Computed values

## bare (101) surface of anatase TiO2, reaction Ti(NMe2)3* → Ti(NMe2)2* + NMe2* (further dissociation; following Ti(NMe2)4 → Ti(NMe2)3* + NMe2*; the grafted Ti is bonded to three O of the surface), 1.16 nm² cell
r²SCAN+rVV10 results
TS bond length of the new N-Ti bond: 2.03 Å
TS bond length of the scissile Ti-N bond: 3.03 Å